* GeO4Si in C2221: PBE+D3 (remark: doubtful: it includes the strain energy of another functional's geometry) energy relative to the composition-weighted average of SiO2 and GeO2 in their P41212 forms 9.060 meV atom⁻¹